Simulation summary

Q: What does r2SCAN+rVV10 give for polar orthorhombic (Pca21) HfO2 with Y on 12.5% of the cation sites and F on 6.25% of the anion sites (stress-free, one quasi-random Hf28Y4O60F4 cell, single domain, axis 1 the long one and 3 along the polarization as counted from fluorite) (remark: not checked against measurements)?
A: The elastic modulus C11 is 391 GPa, the elastic modulus C22 is 388 GPa, the elastic modulus C33 is 383 GPa, the elastic modulus C23 is 133 GPa, the elastic modulus C13 is 122 GPa and the elastic modulus C12 is 154 GPa.

Task: estimate the r2SCAN+rVV10 result for gadolinium-doped wurtzite Ga0.75Sc0.25N (16.7% of cation sites) (zero pressure, one Ga28Sc12Gd8N48 SQS, single-domain state) (remark: not checked against measurements).
Answer: elastic modulus C11 239 GPa, elastic modulus C12 135 GPa, elastic modulus C13 120 GPa, elastic modulus C33 196 GPa and elastic modulus C44 68 GPa

Q: What does HSE06 give for wurtzite AlN with substitutional Zn (2.08% of cations) and substitutional O (2.08% of anions) (zero pressure, one Al47ZnN47O SQS, single-domain state) (remark: not checked against measurements)?
A: The elastic modulus C11 is 400 GPa, the elastic modulus C12 is 139 GPa, the elastic modulus C13 is 109 GPa, the elastic modulus C33 is 377 GPa and the elastic modulus C44 is 120 GPa.

Task: estimate the GGA-PBEsol result for ZrO2 (polar orthorhombic Pca2₁) doped with Y on 12.5% of the cation sublattice and charge-balanced by vacancies on 3.12% of O sites ((001) film with εxx = εyy = +2% in the film plane, one quasirandom Zr28Y4O62 supercell, monodomain, index 1 for the long axis, index 3 for the polarization direction relative to fluorite) (remark: not checked against measurements; a more distorted form of the stress-free polar phase is lower).
Answer: elastic modulus C11 262 GPa, elastic modulus C22 319 GPa, elastic modulus C33 324 GPa, elastic modulus C23 109 GPa, elastic modulus C13 88 GPa and elastic modulus C12 87 GPa

Q: What does r2SCAN+rVV10 give for lanthanum-doped wurtzite Al0.67Sc0.33N (16.7% of cation sites) (zero pressure, one Al24Sc16La8N48 SQS, single-domain state) (remark: not checked against measurements)?
A: The elastic modulus C11 is 207 GPa, the elastic modulus C12 is 125 GPa, the elastic modulus C13 is 115 GPa, the elastic modulus C33 is 198 GPa and the elastic modulus C44 is 71 GPa.

Task: estimate the GGA-PBEsol result for polar orthorhombic (Pca21) ZrO2 with Ba on 3.12% of the cation sites and compensating vacancies on 1.56% of the O sites ((111) film at 0% biaxial strain, one quasi-random Zr31BaO63 cell, single domain, axis 1 the long one and 3 along the polarization as counted from fluorite) (remark: not checked against measurements).
Answer: elastic modulus C11 346 GPa, elastic modulus C22 340 GPa, elastic modulus C33 341 GPa, elastic modulus C23 114 GPa, elastic modulus C13 106 GPa and elastic modulus C12 133 GPa

Q: What does HSE06 give for wurtzite-type GaN containing Si at 18.8% of cation sites and charge-balancing cation vacancies at 6.25% of cation sites (zero pressure, one Ga36Si9N48 SQS, single-domain state) (remark: not checked against measurements)?
A: The elastic modulus C11 is 351 GPa, the elastic modulus C12 is 123 GPa, the elastic modulus C13 is 89 GPa, the elastic modulus C33 is 373 GPa and the elastic modulus C44 is 98 GPa.

Q: What does GGA-PBEsol give for polar orthorhombic (Pca21) HfO2 with Gd on 12.5% of the cation sites and compensating vacancies on 3.12% of the O sites (stress-free, one quasi-random Hf28Gd4O62 cell, single domain, axis 1 the long one and 3 along the polarization as counted from fluorite) (remark: not checked against measurements)?
A: The elastic modulus C11 is 321 GPa, the elastic modulus C22 is 365 GPa, the elastic modulus C33 is 368 GPa, the elastic modulus C23 is 129 GPa, the elastic modulus C13 is 112 GPa and the elastic modulus C12 is 142 GPa.

Task: estimate the r²SCAN result for wurtzite AlN with Sb on 8.33% of the cation sites (stress-free, one quasi-random Al44Sb4N48 cell, single domain) (remark: not checked against measurements).
Answer: elastic modulus C11 353 GPa, elastic modulus C12 135 GPa, elastic modulus C13 97 GPa, elastic modulus C33 348 GPa and elastic modulus C44 95 GPa

Task: estimate the HSE06 result for Ca/Mo co-substituted Pca2₁ HfO2 (Ca on 6.25% of cation sites, Mo on 6.25% of cation sites) (mechanically free, single Hf28Ca2Mo2O64 SQS, monodomain, long axis as 1, polarization as 3, sign of P taken from the fluorite reference) (remark: not checked against measurements).
Answer: elastic modulus C11 269 GPa, elastic modulus C22 370 GPa, elastic modulus C33 376 GPa, elastic modulus C23 113 GPa, elastic modulus C13 70 GPa and elastic modulus C12 94 GPa

Task: estimate the GGA-PBEsol result for lutetium-doped wurtzite Al0.67Sc0.33N (8.33% of cation sites) (zero pressure, one Al28Sc16Lu4N48 SQS, single-domain state) (remark: not checked against measurements).
Answer: elastic modulus C11 273 GPa, elastic modulus C12 148 GPa, elastic modulus C13 133 GPa, elastic modulus C33 166 GPa and elastic modulus C44 96 GPa

Q: What does r²SCAN give for erbium-doped wurtzite AlN (50% of cation sites) (zero pressure, one Al24Er24N48 SQS, single-domain state) (remark: not checked against measurements)?
A: The elastic modulus C11 is 219 GPa, the elastic modulus C12 is 128 GPa, the elastic modulus C13 is 119 GPa, the elastic modulus C33 is 176 GPa and the elastic modulus C44 is 80 GPa.

Q: What does GGA-PBEsol give for polar orthorhombic (Pca21) ZrO2 with Be on 3.12% of the cation sites and compensating vacancies on 1.56% of the O sites ((001) film at +2% biaxial strain, one quasi-random Zr31BeO63 cell, single domain, axis 1 the long one and 3 along the polarization as counted from fluorite) (remark: not checked against measurements)?
A: The elastic modulus C11 is 229 GPa, the elastic modulus C22 is 323 GPa, the elastic modulus C33 is 309 GPa, the elastic modulus C23 is 96 GPa, the elastic modulus C13 is 69 GPa and the elastic modulus C12 is 70 GPa.

Q: What does LDA give for wz-AlN:Zn,Sn with 12.5% Zn and 12.5% Sn as percentages of all cation sites (zero pressure, one Al36Zn6Sn6N48 SQS, single-domain state) (remark: not checked against measurements)?
A: The elastic modulus C11 is 349 GPa, the elastic modulus C12 is 136 GPa, the elastic modulus C13 is 109 GPa, the elastic modulus C33 is 339 GPa and the elastic modulus C44 is 94 GPa.

Task: estimate the LDA result for Sc-doped wurtzite AlN (25% of cations replaced), dopants in full columns along [0001] (Al36Sc12N48 periodic cell, no epitaxial constraint, relaxed lattice, free of domain walls).
Answer: elastic modulus C11 327 GPa, elastic modulus C12 157 GPa, elastic modulus C13 134 GPa, elastic modulus C33 243 GPa and elastic modulus C44 103 GPa

Q: What does r2SCAN+rVV10 give for the polar Pca2₁ phase of HfO2 with 6.25 cat.% Ce ((001) film with εxx = εyy = 0% in the film plane, one quasirandom Hf30Ce2O64 supercell, monodomain, index 1 for the long axis, index 3 for the polarization direction relative to fluorite) (remark: not checked against measurements)?
A: The elastic modulus C11 is 394 GPa, the elastic modulus C22 is 408 GPa, the elastic modulus C33 is 397 GPa, the elastic modulus C23 is 137 GPa, the elastic modulus C13 is 120 GPa and the elastic modulus C12 is 157 GPa.

Q: What does LDA give for wurtzite ZnO with Li on 25% of the cation sites and B on 25% of the cation sites (stress-free, one quasi-random Zn24Li12B12O48 cell, single domain) (remark: not checked against measurements)?
A: The elastic modulus C11 is 163 GPa, the elastic modulus C12 is 81 GPa, the elastic modulus C13 is 60 GPa, the elastic modulus C33 is 117 GPa and the elastic modulus C44 is 42 GPa.

Q: What does r2SCAN+rVV10 give for gadolinium-doped wurtzite GaN (25% of cation sites) (zero pressure, one Ga36Gd12N48 SQS, single-domain state) (remark: not checked against measurements)?
A: The elastic modulus C11 is 253 GPa, the elastic modulus C12 is 127 GPa, the elastic modulus C13 is 114 GPa, the elastic modulus C33 is 256 GPa and the elastic modulus C44 is 66 GPa.

Q: What does r²SCAN give for wurtzite AlN with La on 8.33% of the cation sites ((0001) film at -1% biaxial strain, one quasi-random Al44La4N48 cell, single domain) (remark: not checked against measurements)?
A: The elastic modulus C11 is 351 GPa, the elastic modulus C12 is 147 GPa, the elastic modulus C13 is 109 GPa, the elastic modulus C33 is 357 GPa and the elastic modulus C44 is 95 GPa.

Task: estimate the r2SCAN+rVV10 result for wurtzite Ga0.75Sc0.25N with B on 12.5% of the cation sites (stress-free, one quasi-random Ga30Sc12B6N48 cell, single domain) (remark: not checked against measurements).
Answer: elastic modulus C11 279 GPa, elastic modulus C12 138 GPa, elastic modulus C13 121 GPa, elastic modulus C33 250 GPa and elastic modulus C44 86 GPa

Task: estimate the LDA result for boron-doped wurtzite AlN (12.5% of cation sites) (zero pressure, one Al42B6N48 SQS, single-domain state) (remark: not checked against measurements).
Answer: elastic modulus C11 420 GPa, elastic modulus C12 150 GPa, elastic modulus C13 120 GPa, elastic modulus C33 397 GPa and elastic modulus C44 124 GPa

Task: estimate the GGA-PBEsol result for wz-AlN:Ca,Zr with 12.5% Ca and 12.5% Zr as percentages of all cation sites (zero pressure, one Al36Ca6Zr6N48 SQS, single-domain state) (remark: not checked against measurements).
Answer: elastic modulus C11 279 GPa, elastic modulus C12 135 GPa, elastic modulus C13 115 GPa, elastic modulus C33 218 GPa and elastic modulus C44 86 GPa

Q: What does r2SCAN+rVV10 give for wz-GaN:Mg,Si with 16.7% Mg and 16.7% Si as percentages of all cation sites ((0001) film, εxx = εyy = -2%, single SQS cell (Ga32Mg8Si8N48), single ferroelectric domain) (remark: not checked against measurements)?
A: The elastic modulus C11 is 379 GPa, the elastic modulus C12 is 160 GPa, the elastic modulus C13 is 106 GPa, the elastic modulus C33 is 404 GPa and the elastic modulus C44 is 89 GPa.

Q: What does LDA give for wz-AlN:Zn,Ta with 16.7% Zn and 8.33% Ta as percentages of all cation sites (zero pressure, one Al36Zn8Ta4N48 SQS, single-domain state) (remark: not checked against measurements)?
A: The elastic modulus C11 is 343 GPa, the elastic modulus C12 is 143 GPa, the elastic modulus C13 is 119 GPa, the elastic modulus C33 is 314 GPa and the elastic modulus C44 is 94 GPa.

Task: estimate the LDA result for wurtzite AlN with B on 16.7% of the cation sites, with the dopants confined to every second basal plane (stress-free, Al40B8N48 cell, single domain) (remark: not checked against measurements).
Answer: elastic modulus C11 385 GPa, elastic modulus C12 134 GPa, elastic modulus C13 120 GPa, elastic modulus C33 401 GPa and elastic modulus C44 123 GPa

Q: What does r²SCAN give for wurtzite GaN with Ca on 8.33% of the cation sites and Ta on 4.17% of the cation sites (stress-free, one quasi-random Ga42Ca4Ta2N48 cell, single domain) (remark: not checked against measurements)?
A: The elastic modulus C11 is 305 GPa, the elastic modulus C12 is 126 GPa, the elastic modulus C13 is 106 GPa, the elastic modulus C33 is 310 GPa and the elastic modulus C44 is 83 GPa.

Q: What does GGA-PBEsol give for wurtzite Al0.75Sc0.25N with Ga on 16.7% of the cation sites ((0001) film at -1% biaxial strain, one quasi-random Al28Sc12Ga8N48 cell, single domain) (remark: not checked against measurements)?
A: The elastic modulus C11 is 316 GPa, the elastic modulus C12 is 151 GPa, the elastic modulus C13 is 127 GPa, the elastic modulus C33 is 264 GPa and the elastic modulus C44 is 86 GPa.

Q: What does r²SCAN give for Sc/Ta co-substituted Pca2₁ ZrO2 (Sc on 3.12% of cation sites, Ta on 3.12% of cation sites) (mechanically free, single Zr30ScTaO64 SQS, monodomain, long axis as 1, polarization as 3, sign of P taken from the fluorite reference) (remark: not checked against measurements)?
A: The elastic modulus C11 is 349 GPa, the elastic modulus C22 is 386 GPa, the elastic modulus C33 is 379 GPa, the elastic modulus C23 is 125 GPa, the elastic modulus C13 is 100 GPa and the elastic modulus C12 is 133 GPa.

Task: estimate the HSE06 result for Al/Ta co-substituted Pca2₁ HfO2 (Al on 6.25% of cation sites, Ta on 6.25% of cation sites) (mechanically free, single Hf28Al2Ta2O64 SQS, monodomain, long axis as 1, polarization as 3, sign of P taken from the fluorite reference) (remark: not checked against measurements).
Answer: elastic modulus C11 291 GPa, elastic modulus C22 405 GPa, elastic modulus C33 405 GPa, elastic modulus C23 129 GPa, elastic modulus C13 74 GPa and elastic modulus C12 111 GPa

Task: estimate the r²SCAN result for indium-doped wurtzite GaN (41.7% of cation sites) (zero pressure, one Ga28In20N48 SQS, single-domain state) (remark: not checked against measurements).
Answer: elastic modulus C11 287 GPa, elastic modulus C12 121 GPa, elastic modulus C13 96 GPa, elastic modulus C33 310 GPa and elastic modulus C44 73 GPa

Task: estimate the GGA-PBEsol result for Y,F-codoped polar orthorhombic Hf0.5Zr0.5O2 (Pca2₁) with Y on 6.25% of cation sites and F on 3.12% of anion sites (mechanically free, single Hf15Zr15Y2O62F2 SQS, monodomain, long axis as 1, polarization as 3, sign of P taken from the fluorite reference) (remark: not checked against measurements).
Answer: elastic modulus C11 365 GPa, elastic modulus C22 375 GPa, elastic modulus C33 368 GPa, elastic modulus C23 127 GPa, elastic modulus C13 113 GPa and elastic modulus C12 146 GPa

Task: estimate the LDA result for yttrium-doped wurtzite Al0.83Sc0.17N (8.33% of cation sites) (zero pressure, one Al36Sc8Y4N48 SQS, single-domain state) (remark: not checked against measurements).
Answer: elastic modulus C11 306 GPa, elastic modulus C12 155 GPa, elastic modulus C13 132 GPa, elastic modulus C33 234 GPa and elastic modulus C44 96 GPa